DFT results

formula; space group; method; remark; result
NbTaSi₃C₅; No. 156; SevenNet-l3i5 (machine-learned potential); without LO-TO splitting; top optical phonon 810 cm-1
ordered LaP₀.₈Sb₀.₂; No. 166; SevenNet-l3i5 (machine-learned potential); -; "shear modulus (Hill average) 34.39 GPa; Young's modulus (Hill average) 88.76 GPa; elastic constant C11 111.0 GPa; elastic constant C12 43.37 GPa; elastic constant C13 55.12 GPa; elastic constant C33 106.3 GPa"